When rhombohedral MgHfO$_3$(10-11) surface (space group No. 148) (13.1 Å slab) is calculated with hybrid DFT (HSE06), the calculated electronic band gap is 5.25 eV.
When rhombohedral CaGaBSnO$_6$ (space group No. 146) is calculated with WC (remark: doubtful: this method may have relaxed the cell to another structure than the given one), the calculated electronic band gap is 2.51 eV.
We ran HISS on a (11-20)-oriented film of Pt$_2$ZnGe$_2$ (with a thickness of about 9 Å, orientation given in the ordered crystal's own axes) and found that its calculated electronic band gap is 0.00 eV.
When the (010) surface of HfNiSi3 (space group Cmmm) (10.1 Å film) is calculated with hybrid DFT (HSE06), the calculated electronic band gap is 0.00 eV.
When monoclinic NiCu$_5$Al$_4$ (space group No. 8) is calculated with hybrid DFT (HSE06), the calculated electronic band gap is 0.00 eV.
We ran hybrid DFT (HSE06) on the (100) surface of Ni2CuAl (space group I4/mmm) (7.4 Å film) and found that its calculated electronic band gap is 0.00 eV.
We ran vdW-DF2 on hexagonal Sc$_3$RuCo$_2$Sn$_3$(10-10) surface (space group No. 189) (6.4 Å slab) and found that its calculated electronic band gap is 0.00 eV.
When monoclinic ordered Hf$_{0.8}$Ti$_{0.2}$S$_{0.2}$Se$_{1.8}$ (space group No. 8) is calculated with HSE06+D3, the calculated electronic band gap is 0.89 eV.
We ran hybrid DFT (HSE06) on orthorhombic Hf$_3$Rh$_2$CuGaAl$_2$(010) surface (space group No. 38) (18.5 Å slab) and found that its calculated electronic band gap is 0.00 eV.
When D024 TiPd$_3$ (space group No. 194) is calculated with HISS, the calculated electronic band gap is 0.00 eV.
When hexagonal Hf$_6$PdGa$_2$ (space group No. 189) is calculated with DFT-PBEsol, the calculated electronic band gap is 0.00 eV.
When cubic SrRhAs(001) surface (space group No. 198) (13.0 Å slab) is calculated with HISS, the calculated electronic band gap is 0.00 eV.